DFT results

optB88-vdW//r2SCAN+rVV10 run on amorphous Si3N4 with 4.3 NH2 and 4.3 NH per nm², carrying the product of Ru(PhEt)(Et-chd) → Ru(PhEt)* + Et-chd, reaction Ru(PhEt)* + H2 → Ru(PhEt)(H2) (which leaves the surface, with the co-reactant's H-H bond parted), 1.16 nm² cell (remark: not checked against measurements; its edge-sharing tetrahedra may be unusually reactive; one patch of a glass that a learned potential made; the precursor's own reaction is doubtful; the reference surface relaxed to a lower form; the slab has a lower form; the surface rearranged as it relaxed) finished: reaction energy (from the separated reactants to the adsorbed products) = -0.34 eV